yttrium oxytelluride (Y2O2Te) (I4/mmm), (100) face, 9.7 Å film / GGA-PBEsol / mean distance to the nearest neighbour: 2.374 Å / distance between the film's outermost nuclei: 7.778 Å / shortest distance between two atoms: 2.074 Å
NbMoCN (P3m1), (11-20) face, 4.4 Å film / GGA-PBE / mean distance to the nearest neighbour: 2.091 Å / distance between the film's outermost nuclei: 2.827 Å / shortest distance between two atoms: 2.033 Å
indium (In) (Im-3m), (001) face, 11.4 Å film / GGA-PBE / mean distance to the nearest neighbour: 3.258 Å / distance between the film's outermost nuclei: 9.287 Å / shortest distance between two atoms: 3.256 Å
TaNbC2 (P-6m2), (11-20) face, 7.8 Å film / GGA-PBE / mean distance to the nearest neighbour: 2.149 Å / distance between the film's outermost nuclei: 6.136 Å / shortest distance between two atoms: 2.052 Å
sodium zinc antimonide (NaZnSb) (P4/nmm), (100) face, 4.5 Å film / GGA-PBE / mean distance to the nearest neighbour: 2.795 Å / distance between the film's outermost nuclei: 2.329 Å / shortest distance between two atoms: 2.666 Å
HfSnO4 (P2/c), (001) surface, 7.9 Å film / GGA-PBE / mean distance to the nearest neighbour: 2.065 Å / distance between the film's outermost nuclei: 6.267 Å / shortest distance between two atoms: 2.060 Å
Ba2Si3Ge (Imm2), (010) surface, 4.7 Å film / GGA-PBEsol / mean distance to the nearest neighbour: 2.655 Å / distance between the film's outermost nuclei: 3.517 Å / shortest distance between two atoms: 2.347 Å
CaGa2As2 (R-3m), (11-20) surface, 8.1 Å film / GGA-PBE / mean distance to the nearest neighbour: 2.554 Å / distance between the film's outermost nuclei: 6.353 Å / shortest distance between two atoms: 2.402 Å
WZ gallium arsenide, (11-20) face, 10.0 Å film / GGA-PBEsol / mean distance to the nearest neighbour: 2.429 Å / distance between the film's outermost nuclei: 8.382 Å / shortest distance between two atoms: 2.399 Å
Sc2In2AlN5 (C2/m), (100) face, 13.7 Å film / r²SCAN / mean distance to the nearest neighbour: 2.139 Å / distance between the film's outermost nuclei: 12.80 Å / shortest distance between two atoms: 1.879 Å
fluorite-type PtAl2 (Fm-3m), (110) surface, 10.5 Å film / GGA-PBE / mean distance to the nearest neighbour: 2.532 Å / distance between the film's outermost nuclei: 8.254 Å / shortest distance between two atoms: 2.515 Å
zinc telluride (ZnTe), (10-10) film, about 7 Å thick, with S for the outermost Te / GGA-PBEsol / mean distance to the nearest neighbour: 2.359 Å / height between the outermost atoms: 4.229 Å / distance from a replaced site to the nearest atom of the rest of the film: 2.221 Å
BiSbSeTe2 (R3m), sheet, 2 layers / PBE+D3(BJ) / mean distance to the nearest neighbour: 2.980 Å / height between the outermost atoms: 17.18 Å / mean spacing of the layers: 9.850 Å
Ta3Ge4Si2 (C222), (001) surface, 13.4 Å film / GGA-PBEsol / mean distance to the nearest neighbour: 2.613 Å / distance between the film's outermost nuclei: 11.45 Å / shortest distance between two atoms: 2.520 Å
hafnium titanate (HfTiO4) (Pc), (010) face, 9.4 Å film / GGA-PBEsol / mean distance to the nearest neighbour: 1.888 Å / distance between the film's outermost nuclei: 9.004 Å / shortest distance between two atoms: 1.809 Å
YScAl2N4 (R-3m), (11-20) surface, 7.8 Å film / GGA-PBEsol / mean distance to the nearest neighbour: 2.026 Å / distance between the film's outermost nuclei: 6.826 Å / shortest distance between two atoms: 1.928 Å
NaAlGe (P4/nmm), (100) face, 4.2 Å film / GGA-PBE / mean distance to the nearest neighbour: 2.668 Å / distance between the film's outermost nuclei: 2.245 Å / shortest distance between two atoms: 2.521 Å
ZrLi (P4/nmm), (100) face, 7.5 Å film / GGA-PBEsol / mean distance to the nearest neighbour: 2.940 Å / distance between the film's outermost nuclei: 7.772 Å / shortest distance between two atoms: 2.838 Å
Te, (0001) film, about 12 Å thick, with Se for the outermost Te / GGA-PBEsol / mean distance to the nearest neighbour: 2.937 Å / height between the outermost atoms: 9.070 Å / distance from a replaced site to the nearest atom of the rest of the film: 2.878 Å
ZrMo2S6 (Cm), sheet, 2 layers / PBE+D3(BJ) / mean distance to the nearest neighbour: 2.423 Å / height between the outermost atoms: 8.967 Å / mean spacing of the layers: 5.870 Å
corundum-type In2O3 (R-3c), (0001) surface, 14.5 Å film / GGA-PBEsol / mean distance to the nearest neighbour: 2.090 Å / distance between the film's outermost nuclei: 12.31 Å / shortest distance between two atoms: 1.984 Å
rutile VO2 (P42/mnm), (001) surface, 5.7 Å film / GGA-PBE / mean distance to the nearest neighbour: 1.782 Å / distance between the film's outermost nuclei: 4.490 Å / shortest distance between two atoms: 1.750 Å
Ti2GeSi3 (C2), (100) face, 8.4 Å film / GGA-PBEsol / mean distance to the nearest neighbour: 2.534 Å / distance between the film's outermost nuclei: 6.455 Å / shortest distance between two atoms: 2.489 Å
Ag2CuSn (Pmn21), (100) surface, 4.6 Å film / GGA-PBEsol / mean distance to the nearest neighbour: 2.733 Å / distance between the film's outermost nuclei: 2.450 Å / shortest distance between two atoms: 2.710 Å
Si2CGe (R3m), (11-20) face, 5.3 Å film / GGA-PBE / mean distance to the nearest neighbour: 2.011 Å / distance between the film's outermost nuclei: 4.566 Å / shortest distance between two atoms: 1.809 Å
HfTaC2 (P4/mmm), (110) face, 9.0 Å film / GGA-PBEsol / mean distance to the nearest neighbour: 2.185 Å / distance between the film's outermost nuclei: 6.837 Å / shortest distance between two atoms: 2.061 Å
Sc3InN4 (R-3m), (11-20) face, 4.8 Å film / GGA-PBEsol / mean distance to the nearest neighbour: 2.171 Å / distance between the film's outermost nuclei: 3.318 Å / shortest distance between two atoms: 2.062 Å
Cd2ZnTe3 (P3m1), (11-20) face, 9.0 Å film / GGA-PBEsol / mean distance to the nearest neighbour: 2.677 Å / distance between the film's outermost nuclei: 7.424 Å / shortest distance between two atoms: 2.578 Å
ZrNiSi2 (Pmn21), (100) face, 3.9 Å film / GGA-PBEsol / mean distance to the nearest neighbour: 2.405 Å / distance between the film's outermost nuclei: 2.283 Å / shortest distance between two atoms: 2.283 Å
cobalt monoboride (CoB) (Pnma), (001) face, 5.8 Å film / DFT-LDA / mean distance to the nearest neighbour: 1.870 Å / distance between the film's outermost nuclei: 4.528 Å / shortest distance between two atoms: 1.713 Å
MgCdCl4 (C2/m), sheet, 2 layers / PBE+D3(BJ) / mean distance to the nearest neighbour: 2.540 Å / height between the outermost atoms: 8.785 Å / mean spacing of the layers: 5.899 Å
TlGaAlP3 (Imm2), (010) face, 8.0 Å film / GGA-PBE / mean distance to the nearest neighbour: 2.407 Å / distance between the film's outermost nuclei: 6.658 Å / shortest distance between two atoms: 2.340 Å